| Crystal | Case | Method | Remark | Result |
|---|---|---|---|---|
| tetragonal (P42/nmc) Hf₀.₅Zr₀.₅O₂:Ba with Ba at a cation-site fraction of 3.12% and compensating V_O at an O-site fraction of 1.56% | clamped to the polar phase's (001) plane at -1% biaxial strain, in its own lowest orientation, one quasi-random Zr16Hf15BaO63 cell | r2SCAN+rVV10 | the tetragonal cell is distorted, and is tetragonal only on average | mean Bader net atomic charge on barium 1.55 e; mean Bader net atomic charge on hafnium 2.72 e; mean Bader net atomic charge on zirconium 2.69 e; mean Bader net atomic charge on oxygen -1.36 e |
| monoclinic (P21/c) ZrO2 with Ba on 3.12% of the cation sites and compensating vacancies on 1.56% of the O sites | clamped to the polar phase's (001) plane at +3% biaxial strain, in its own lowest orientation, one quasi-random Zr31BaO63 cell | r2SCAN+rVV10 | - | mean Bader net atomic charge on barium 1.55 e; mean Bader net atomic charge on zirconium 2.68 e; mean Bader net atomic charge on oxygen -1.34 e |